crystal; space group; theory; computed Eg (Li-filled) [eV]
MnSn2O6; P4_2/mnm; r2SCAN+U; 1.36
K2UO4; I4/mmm; r2SCAN; 0.91
SrNi4O8; R-3m; r2SCAN+U; 0.00
NiUO4; Imma; r2SCAN+U; 0.93